Simulation summary

Within CCSD(T) with measured sublimation enthalpies and rev-vdW-DF2's formation energy of the solid, the reaction Cu(hfac)(vtms)(g) + [AlCl3]2(g) + 2 H2(g) → CuAl(s) + Al(hfac)Cl2(g) + vtms(g) + 4 HCl(g) (hfac: hexafluoroacetylacetonate, vtms: vinyltrimethylsilane, SiC5H12) is found to have a ΔH_298K for the reaction of 3.33 eV.